First-principles data

Compound & Case & Functional & Lowest zone-center optical phonon frequency (negative if imaginary) [cm-1] \\
\hline
B19 IrMo & -3% strain applied along the [001] axis & r2SCAN & 76.28 \\